DFT results

| formula | symmetry | case | functional | remark | result |
|---|---|---|---|---|---|
| SrO2 (strontium peroxide) | Immm, #71 | (100)-oriented surface, slab thickness = 14.7 Å | HLE17 | - | valence band maximum below the vacuum level 4.66 eV |
| ordered W0.875Mo0.125 | Im-3m, #229 | - | BEEF-vdW | - | density of electronic states g(E) within roughly 0.4 eV on either side of the Fermi level 0.489 states/eV per atom |
| CaRu6P4 | P-6m2, #187 | neutral N_i, periodic cell with 33 atoms | BEEF-vdW | - | density of electronic states g(E) within roughly 0.4 eV on either side of the Fermi level 0.578 states/eV per atom |
| HfW2MoSi7As | Amm2, #38 | middle pair | r²SCAN+rVV10 | - | density of electronic states g(E) within roughly 0.4 eV on either side of the Fermi level 0.246 states/eV per atom |
| Ba3LaO4 | C2/m, #12 | - | r2SCAN | - | density of electronic states g(E) within roughly 0.2 eV on either side of the Fermi level 0.228 states/eV per atom |
| (010)-oriented Sc5ZrN6 surface | C2/m, #12 | slab thickness = 9.5 Å | r2SCAN | - | density of electronic states g(E) within roughly 0.2 eV on either side of the Fermi level 0.208 states/eV per atom |
| Ti2PdN | R-3m | (11-20) surface, 7.3 Å film | HSE06 | - | density of electronic states g(E) within roughly 0.2 eV on either side of the Fermi level 0.467 states/eV per atom |
| Cs2CdTiO4 | I-4, #82 | - | HSE06 | - | calculated band gap 4.77 eV |
| PtSeTe | P3m1 | (11-20) surface, 5.9 Å film | LDA | doubtful: it includes the strain energy of another functional's geometry | surface formation energy 1.06 J/m² |
| (11-20)-oriented BeCdHgS3 surface | P3m1, #156 | slab thickness = 7.8 Å | revTPSS | - | calculated E_g (direct) 1.780 eV |
| V4Mo5 | I4/mmm | - | SCAN+rVV10 | doubtful: it includes the strain energy of another functional's geometry | formation enthalpy -0.14 eV per atom |
| ordered ScZrSe0.5S2.5 | Pm, #6 | - | HSE06 | - | mean atomic volume 22.2 A^3/atom |
| Co2B | I4/mcm | Mo substituting for Co, 1 in 16 | PBEsol | - | cell parameter a 4.951 Å; unit-cell parameter c 4.216 Å; mean distance between the dopant and its 15 nearest neighbours 2.492 Å; change in cell volume per atom 2.745 % |
| MgInGaTe4 | I-4, #82 | neutral Ga_In, vs. pure elements, 35 atoms/cell | HSE06 | - | E_f 0.08 eV |
| SrRhZn | - | film, in (100) orientation,, slab thickness of about 9 Å, indexed in the ordered cell, Rh atoms nearest the surface replaced with Co | HSE06 | doubtful | density of electronic states g(E) within roughly 0.2 eV on either side of the Fermi level 0.299 states/eV per atom |
| Sb2AsS2 | C2/m, #12 | atomically thin sheet, 2L | HSE06+D3 | - | EA 3.45 eV |
| Ti5Te8 | C2/m | neutral Ti vacancy (7-fold site), 26-atom cell, Te-rich | HSE06 | doubtful: it includes the strain energy of another functional's geometry | E_f -0.06 eV |
| Ta5MoMn2Ga4C4 | Cm, #8 | two solute atoms near each other | PBEsol | doubtful: the reference from which the result counts may be unsound | pairwise interaction energy ΔE_int (positive = repulsive) -0.073 eV |
| BaGeAs2O8 | C2/m, #12 | neutral Vac_As, periodic cell with 36 atoms | PBEsol | - | net spin magnetic moment per cell 1 μB; highest spin moment of any atom 0.515 μB |
| (11-20)-oriented Cu3Sn surface | P63/mmc, #194 | slab thickness = 11.0 Å | r²SCAN+SOC | - | electron work function 4.62 eV |
| V2NiAu | P4/mmm, #123 | neutral Va_Ni, periodic cell with 32 atoms | PBEsol | - | density of electronic states g(E) within roughly 0.4 eV on either side of the Fermi level 1.066 states/eV per atom |
| (11-20)-oriented LuSF surface | R-3m, #166 | slab thickness = 3.9 Å | PBEsol | - | EA 3.57 eV |
| Sc3As2Se | Immm, #71 | - | PBEsol | without LO-TO splitting | maximum zone-center phonon frequency (no LO-TO splitting) 262 cm-1 |
| (010)-oriented eta-AuSn4 surface | Ccce, #68 | slab thickness = 11.8 Å | PBEsol | - | surface formation energy 0.45 J/m² |
| B-tantalum pentoxide | C2/c, #15 | Ge_Ta, substitution level 1/8 | r2SCAN | - | net spin magnetic moment per cell 1 μB; highest spin moment of any atom 0.715 μB |
| Y2Fe3Al | R-3m, #166 | Hf_Y, substitution level 1/8 | PBEsol+DMFT | - | largest local d moment surviving at long times in the paramagnet 1.251 μB; instantaneous d-shell moment (maximum over sites) 2.110 μB |
| Mg2La8In | C2/m | - | SOGGA | doubtful: it includes the strain energy of another functional's geometry | formation enthalpy -0.09 eV per atom |
| Bi2Sb3GaTe9 | Cm, #8 | atomically thin sheet, 2L | N12 | doubtful | EA 4.43 eV |
| Ba9SrCa2 | P4/mmm, #123 | neutral Vac_Ba (next to 4 Ba and 4 Ca), periodic cell with 24 atoms | r2SCAN | - | density of electronic states g(E) within roughly 0.4 eV on either side of the Fermi level 1.484 states/eV per atom |
| La2Cu6P3 | P-62m, #189 | - | BEEF-vdW | - | density of electronic states g(E) within roughly 0.4 eV on either side of the Fermi level 0.419 states/eV per atom |
| SrCo5P2 | Immm | - | optB86b-vdW | doubtful: it includes the strain energy of another functional's geometry | formation enthalpy -0.44 eV per atom |
| BaPdZn2 | R3m | - | r2SCAN | - | density of electronic states g(E) within roughly 0.2 eV on either side of the Fermi level 0.556 states/eV per atom; ⟨v_F⟩ 5.421 10⁵ m/s |